Computed values

- SnSi5C6 in Cm: r²SCAN electron effective mass 0.30 electron masses
- lithium metaphosphate in R3m, No. 160: PBE+D3 electron effective mass 0.63 electron masses